Computed values

* amorphous InGaZnO4 (cooled at 3 K/ps), O atom (bonded to 3 Ga and 1 Zn; 3.09 Å from the defect) at interstitial H (charge +1; as a hydroxyl; nearest metals Ga at 2.3 Å, Zn at 2.4 Å, Zn at 2.5 Å, Ga at 2.6 Å and Zn at 3.2 Å): LAK on r²SCAN geometries (remark: such values missed their lab check; a learned potential made the glass) ¹⁷O QCC (C_Q) -3.03 MHz